Computed values

| Formula | Symmetry | System | Theory | Remark | Effective mass of electrons [mₑ] |
|---|---|---|---|---|---|
| C7H5NO5 | P-1 | -1.6% biaxial strain parallel to (100) | HSE06+D3 | doubtful | 2.90 |
| NaO2I | C2/c | - | DFT-HSE06 | - | 0.48 |